DFT results

CuSnO2 [P4/nmm] / r²SCAN / density of electronic states g(E) within roughly 0.2 eV on either side of the Fermi level 0.350 states/eV per atom